Compound	Method	Remark	Energy of reaction with all species adsorbed separately [eV]
breakdown of SiBr(CH3)3 already adsorbed on molybdenum (110) into SiBr(CH3)2* and CH3*	r2SCAN+rVV10//rev-vdW-DF2	not checked against measurements	0.84
CHC(O)CHCC(C)CC* + O* → CCC(C)CCHC(C)O* + OH* step on the (10-11) surface of Ru	r2SCAN+rVV10//rev-vdW-DF2	not checked against measurements	0.43